Mn2Pd5In in Pbam, No. 55 by DFT-r2SCAN -> volume 15 Å³ per atom
Ag3OF2 in C2/m, No. 12 by DFT-r2SCAN -> volume 14 Å³ per atom
erbium ultraphosphate in C2/c, No. 15 by DFT-r2SCAN -> volume 13 Å³ per atom
ScHf2Ti3 in P-62m by DFT-r2SCAN -> volume 20 Å³ per atom
Ti3Te4 in P63/m by r2SCAN+rVV10 -> volume 26 Å³ per atom
FrRb2Ag3P2 in R-3m, No. 166 by r2SCAN+rVV10 -> volume 29 Å³ per atom
MgPt3In2 in P2/m, No. 10 by DFT-r2SCAN -> volume 17 Å³ per atom
Ca5Zn2 in C2/c, No. 15 by DFT-r2SCAN -> volume 33 Å³ per atom